Simulation summary

Crystal  Symmetry  Case  Theory  Remark  Energy of substitution [eV]
orthorhombic AlGaSb₂  #21  Se-on-Sb substitution, on 1 of 16 sublattice sites  optPBE-vdW  doubtful: it includes the strain energy of another functional's geometry  -0.6
orthorhombic Al₃In₂P₃As₂  #44  Sn-on-Al substitution (site 2 of 3), on 1 of 15 sublattice sites  MACE-MPA-0 (machine-learned potential)  -  1.3